First-principles data

| Crystal | Space group | System | lab value | Method | Remark | Electron affinity [eV] |
|---|---|---|---|---|---|---|
| orthorhombic BaAu₂SnS₄(0 1 0) surface | C222₁, No. 20 | Ba-terminated, with 2 S beneath, from the bulk band edges | - | HSE06 | - | 2.98 |
| tetragonal Pr₂Be₂GeO₇(2 0 1) surface | P4̄2₁m, No. 113 | terminated by 2 O, with O beneath, from the bulk band edges | - | r2SCAN | 4f levels left out | 1.31 |
| PbFCl-type NdSF(1 0 0) surface | - | terminated by a half layer of NdSF, with NdSF beneath, from the bulk band edges | - | r2SCAN | 4f levels left out | 4.07 |
| monoclinic CaBi₂O₄(1 1 0) surface | C2/c, No. 15 | Bi-terminated, with CaO₃ beneath, from the bulk band edges | - | r2SCAN | - | 1.91 |
| monoclinic lanthanum dititanate(1 0 0) surface | P2₁, No. 4 | TiO₂-terminated, with TiO beneath, from the bulk band edges | - | HSE06 | - | 2.38 |
| monoclinic AgGaTeS(0 1 0) surface | Cc, No. 9 | GaS-terminated, with Te beneath, from the bulk band edges | - | r2SCAN+rVV10 | - | 4.43 |
| Ga4SnSb2Se | I-42m | (110) surface, ending in half a plane of Ga2Sb2 over Ga2SnSe, from the bulk band edges | - | r2SCAN+rVV10 | - | 4.54 |
| monoclinic Y₂Ag₃BiS₆(2 0 1̄) surface | C2/m, No. 12 | terminated by a half layer of Ag, with Ag and 3 S beneath, from the bulk band edges | - | r2SCAN | - | 3.07 |
| InGa3As4 | P-43m | (110) surface, ending in InGaAs2 over Ga2As2, from the bulk band edges | - | r2SCAN+rVV10 | - | 4.42 |
| Cu2ZnSiTe2Se2 | C2 | (110) surface, ending in half a plane of Zn over Se, from the bulk band edges | - | r2SCAN | - | 4.45 |
| tetragonal Ba₄P₂O(1 0 1) surface | I4/mmm, No. 139 | Ba-terminated, with P beneath, from the bulk band edges | - | HSE06 | - | 1.05 |
| trigonal Na₂BaMg(PO₄)₂(011̄2) surface | P3̄, No. 147 | O-terminated, with NaO beneath, from the bulk band edges | - | r2SCAN | - | 0.89 |
| monoclinic BiIn₃S₆(1 0 1̄) surface | P2₁/m, No. 11 | S-terminated, with S and In beneath, from the bulk band edges | - | HSE06 | - | 4.79 |
| orthorhombic cadmium sulfate(1 1 0) surface | Cmcm, No. 63 | terminated by a half layer of Cd, with O beneath, from the bulk band edges | - | r2SCAN | - | 3.34 |
| titanium dioxide-II(0 0 1) surface | - | O-terminated, with Ti beneath, from the bulk band edges | TiO2 (phase not stated): electron affinity = 4.2 eV (approximate, solar cell photoanode) | r2SCAN | - | 4.40 |
| tetragonal TaVO₄(1 1 0) surface | I4₁md, No. 109 | terminated by 2 O, with TaV beneath, from the bulk band edges | - | HSE06 | - | 4.54 |